AlPS4 (space group No. 112) by r2SCAN+rVV10 => density ρ 2.15 g/cm³, ΔE vs. competing phases -16 meV/atom, energy of cohesion 3.94 eV per atom
Ti2B2C (space group No. 166) by DFT (r2SCAN) => ΔEf -1.05 eV per atom
LuZrCdTl5 (space group No. 47) by DFT (r2SCAN) => calculated energy band gap 0.00 eV
B3 BeSe, temperature: 300 by Boltzmann equation in r2SCAN => lattice thermal conductivity (κxx + κyy + κzz)/3 at 300 K in r2SCAN 100.0 W m⁻¹ K⁻¹, lowest directional κL at 300 K (r2SCAN, phonon BTE) 99.98 W m⁻¹ K⁻¹, anisotropy factor κ_lat(max)/κ_lat(min) at T = 300 K from the BTE with the r2SCAN meta-GGA 1.00, ⟨Γ/ω⟩ (phonon BTE, r2SCAN, 300 K) 0.20 %, fraction of the phonon thermal conductivity carried by interband tunneling at 300 K (r2SCAN BTE) 0.34 %
K2Cu3(SeO3)4 (space group No. 2) by DFT (r2SCAN) => mean atomic volume 16.1 Å³ per atom
orthorhombic MoO3 by DFT (r2SCAN) => ΔEf -2.04 eV per atom; vs expt.: formation enthalpy -756 kJ/mol (298 K)
Sm4MgGa6Al6 (space group No. 229) by DFT (r2SCAN) => density ρ 5.91 g/cm³, ΔE vs. competing phases 33 meV/atom, DOS(EF) 0.40 per eV per atom
GaSiO2N (space group No. 12) by DFT (r2SCAN) => shear modulus of elasticity 124 GPa, elastic modulus 316 GPa
Ba2ZrWO6 (space group No. 225) by DFT (r2SCAN) => optical transmission window width above the lowest-energy plasmon 0.00 eV, CIELAB chroma C*ab 14, lightness index L* 36, CIELAB a* 9, b* value -11, plasma energy (minimum over polarisation directions) 0.77 eV
Na5Pr4Ge4O16F (space group No. 82) by DFT (r2SCAN) => fully quasi-harmonic mean linear thermal expansivity at T = 300 K computed with r2SCAN 14.9 ppm/K, absolute ratio of negative- to positive-Grüneisen mode contributions to thermal expansion at 300 K, calculated with r²SCAN 0.00 %, mean linear CTE mismatch with 17 × 10⁻⁶/K at 300 K (r2SCAN) 3.2 ppm/K
HfTiCuAl5 (space group No. 25), spin-orbit: if heavy by Ziman's formula (on r2SCAN's electron-phonon coupling, with PBEsol's spin-orbit correction) => phonon-limited TCR at 300 K (r2SCAN, including any SOC correction) 0.397 % per K
Cd3MnO4 (space group No. 139) by r2SCAN+U, quasi-harmonic to first order => orientation-averaged CLTE at 300 K calculated with r²SCAN+U 13.6 ppm/K, mean αL (r²SCAN+U, 300–1000 K) 14.7 ppm/K, thermodynamic Grüneisen parameter at 300 K from r2SCAN with a Hubbard U correction 2.06, (∂p/∂T)_V (300 K, r2SCAN+U) 5.99 MPa/K
ZnBeTe2 (space group No. 160) by hybrid DFT (HSE06) => calculated energy band gap 2.59 eV
alpha-alane (AlH3) by DFT (r2SCAN) => shear modulus of elasticity 49 GPa, elastic modulus 103 GPa
Cu2Zn2Ga (space group No. 164) by DFT (r2SCAN) => density ρ 7.63 g/cm³, ΔE vs. competing phases 34 meV/atom, energy of cohesion 2.80 eV per atom, DOS(EF) 0.22 per eV per atom
AgGaSnSiP4 (space group I-4) by DFT (r2SCAN) => shear modulus of elasticity 45 GPa, elastic modulus 114 GPa